Compound & Case & Method & Remark & Result \\
\hline
a-InGaZnO$_4$ (cooling rate 270 K/ps) & O atom (bonded to 2 In and 1 Zn; 2.85 Å from the defect) at interstitial H (charge +1; as a hydroxyl; nearest metals Zn at 2.6 Å, Zn at 2.6 Å, Zn at 2.7 Å, In at 2.9 Å and Ga at 3.1 Å) & LAK on r2SCAN geometries & such values missed their lab check; a learned potential made the glass & quadrupole coupling C_Q of ¹⁷O 4.11 MHz \\
α-cristobalite SiO$_2$(101) surface with a single-silanol density of 4.9 nm⁻² & (dimethylamino)trimethylsilane adsorbed, A = 1.63 nm² per cell & r2SCAN+rVV10 & - & change in the cell's dipole moment on adsorption (positive if its positive end points outward) 0.44 e Å; zero-point correction to the adsorption energy 0.03 eV; harmonic entropy of adsorption (250 °C, 1 bar) -190 J/(mol K) \\